When BaEu4Y (P4/mmm) (on the lattice of BaEu4Ca) is calculated with r²SCAN, the lowest optical phonon at the zone centre (negative if imaginary) is 28.65 cm⁻¹. We ran r²SCAN on Ga2GeTe4 (C2/m) (remark: doubtful: this method may have relaxed the cell to another structure than the given one) and found that its lowest optical phonon at the zone centre (negative if imaginary) is 28.13 cm⁻¹. When trigonal Zn3CdMg2Se6 (P3m1) is calculated with GGA-PBEsol, the lowest optical phonon at the zone centre (negative if imaginary) is 23.03 cm⁻¹. When hexagonal LuFrO2 (P63/mmc) is calculated with HSE, the lowest optical phonon at the zone centre (negative if imaginary) is 32.13 cm⁻¹.